Formula  System  Functional  Remark  Minimum Ga–O bond length [Å]  Longest Ga–O bond [Å]  Interatomic distance of the Ga-O bond (substrate to adsorbate) [Å]
amorphous InGaZnO$_{4}$ with 6.9 OH groups/nm²  surface Ga atom (bonded to 3 O, and to O of the adsorbate; 1.3 Å below the adsorbate-free surface's top heavy atom) beside intact adsorbed O3, coverage 0.86 per nm²  r2SCAN+rVV10  one small patch, and a learned potential made the glass; the surface is metastable, as it has a lower form; a bond of the surface opens  1.82  1.89  1.86